According to LAK on r2SCAN geometries, an In atom (bonded to 5 O; 3.69 Å from the defect) at an O vacancy holding one H (charge -1; as H on metal; the missing O was bonded to 2 In and 2 Ga; nearest metals In at 1.8 Å, Ga at 2.0 Å, In at 2.1 Å, Ga at 2.5 Å and Ga at 3.7 Å) in amorphous ternary oxide containing indium and gallium in a mole ratio of 1 to 2 (remark: such values missed their lab check, which had only other elements; a learned potential made the glass; metals trap two of the electrons, and in HSE06 such forms are almost never as stable as charge +1) has an indium-115 quadrupolar coupling C_Q of 176 MHz. According to r²SCAN, an In atom (bonded to 4 O and 1 H; to 5 O without the defect; 1.89 Å from the defect) at an O vacancy holding one H (charge +1; as H on metal; the missing O was bonded to 1 In and 2 Ga; nearest metals Ga at 1.6 Å, In at 2.2 Å, Ga at 2.8 Å, In at 3.4 Å and Ga at 3.6 Å) in amorphous ternary oxide containing indium and gallium in a mole ratio of 1 to 1 (remark: such values missed their lab check, which had only other elements; a learned potential made the glass; includes a lasting rearrangement of the glass; the sign means little, as η is near 1) has an indium-115 quadrupolar coupling C_Q of 253 MHz and an electric field gradient asymmetry parameter of 0.91.